Calculated properties

When HgMnBr4 (R-3m) is calculated with r2SCAN with spin-orbit coupling in second variation, the μ_orb of the most magnetic atom (r2SCAN) is 0.006 Bohr magnetons.
We ran r2SCAN with spin-orbit coupling in second variation on orthorhombic MnHfSi (Pnma) and found that its μ_orb of the most magnetic atom (r2SCAN) is 0.009 Bohr magnetons.
We ran r2SCAN with spin-orbit coupling in second variation on CrWF6 (I4/m) and found that its μ_orb of the most magnetic atom (r2SCAN) is -0.016 Bohr magnetons.
We ran r2SCAN with spin-orbit coupling in second variation on tetragonal Fe₈N (I4/mmm) and found that its μ_orb of the most magnetic atom (r2SCAN) is 0.047 Bohr magnetons.
We ran r2SCAN with spin-orbit coupling in second variation on rhombohedral GaIr₄Mn₂Li (R3̄m) and found that its μ_orb of the most magnetic atom (r2SCAN) is 0.079 Bohr magnetons.
When rhombohedral Mn₂Ba₅Te₂F₁₀ (R3̄m) is calculated with r2SCAN with spin-orbit coupling in second variation, the μ_orb of the most magnetic atom (r2SCAN) is 0.030 Bohr magnetons.
When tetragonal Co₂LaAs₂ (I4/mmm) is calculated with r2SCAN with spin-orbit coupling in second variation, the μ_orb of the most magnetic atom (r2SCAN) is 0.045 Bohr magnetons.
When L10 PtFe (P4/mmm) is calculated with r2SCAN with spin-orbit coupling in second variation, the μ_orb of the most magnetic atom (r2SCAN) is 0.057 Bohr magnetons.